r²SCAN+rVV10 gives a top Ga atom (originally bonded to 6 F) carrying 2 HCOO (the surface has 2 F fewer) on GaF3(01-12) at its sixfold site (2.01 nm² cell) (remark: a state may be metastable) a QTAIM charge of the Ga atom of 2.19 e, a net Bader charge of all ligands of -1.22 e, an outward relaxation of the Ga atom of -0.06 angstrom, a shortest bond length between the Ga atom and the surface of 1.86 angstrom and a remaining surface coordination of the Ga atom, ligands excluded of 4.